When Co substituting for Cu (site 2 of 4) in MnCu6Ga [Amm2] (1 in 24) is calculated with DFT-PBEsol, the substitution energy is 0.10 eV.

We ran SOGGA on the (110) surface of Mo2RuCu [P4mm] (4.5 Å film) and found that its vacuum work function is 4.61 eV.

When Bi substituting for Ta in Ta2SnO6 [C2/c] (1 in 8) is calculated with RS-DDH, the calculated largest energy gap near the Fermi level is 1.592 eV and the calculated HOMO-LUMO gap is 1.592 eV.

When the point defect Te_{i}^0 in Ti2Pt2Se5Te3 [P3m1] (36 atoms/cell) is calculated with rVV10, the density of states N(E) averaged over approximately EF ± 0.4 eV is 0.484 states/eV per atom, the DOS spin polarization near EF is 7.79 %, the M_tot per cell is 0.712 μB and the maximum local spin moment is 0.351 μB.

When the (100) facet of In2Al3Sb5 [I-4m2] (8.9-Å-thick slab) is calculated with MGGAC, the E_vac − E_VBM is 5.38 eV.

When Ag2BiSbF8 [I4/mmm] is calculated with PET-MAD-S 1.6 (machine-learned potential), the formation enthalpy is -2.05 eV/atom.

We ran DFT (LDA) on the point defect V_{S}^0 in gallium(II) sulfide [Pnnm] (sulfur-rich, 64 atoms/cell) (remark: doubtful: it includes the strain energy of another functional's geometry) and found that its E_form is 3.09 eV.

When the point defect P_{Ga}^0 (site 2 of 4) in Ga4Al4P5As3 [Pmm2] (32 atoms/cell) is calculated with DFT (LDA), the maximum local spin moment is 0.001 μB.

When the point defect V_{Pt}^0 in a sheet of AcPtI (pure-element reservoirs, 24-atom supercell) is calculated with r²SCAN+rVV10, the E_form is 1.71 eV.

When the (11-20) surface of Cr2TaNbC4 [R-3m] (4.6 Å film) is calculated with hybrid DFT (HSE06) (remark: doubtful: it includes the strain energy of another functional's geometry), the surface energy γ is 3.87 J/m².

When a nanosheet of LiYI4 [P2/m] (1-layer) is calculated with mTASK, the electron affinity χ is 2.85 eV.

When the point defect Te_{Pb}^0 (next to 6 Se) in Pb8SSe6Te [Cmmm] (32 atoms/cell) is calculated with DFT (r2SCAN), the mean radial displacement of the defect's first coordination shell (positive outward) is -0.004 Å and the displacement d_max of the most displaced host atom is 0.236 Å.

When the (100) facet of In4GaP2As3 [C2] (4.7-Å-thick slab) is calculated with hybrid DFT (HSE06), the calculated energy gap is 0.00 eV.

When a neutral H interstitial in HfNbTi3C5 [R3m] (40-atom cell) is calculated with DFT (r2SCAN), the displacement d_max of the most displaced host atom is 0.073 Å.

We ran MACE-MPA-0 (machine-learned potential) on the (100) facet of Si2CGe [C2] (6.9-Å-thick slab) and found that its surface energy γ is 0.95 J/m².

When the (101) surface of Zr5Te4 [I4/m] (14.3 Å film) is calculated with DFT (r2SCAN), the vacuum work function is 3.45 eV.